Calculated properties

InZnHf$_{2}$ (P4/mmm); r2SCAN; reflectance at 450 nm: 46 %; reflectance at 550 nm: 44 %; reflectance at 633 nm: 49 %; reflectance at 650 nm: 50 %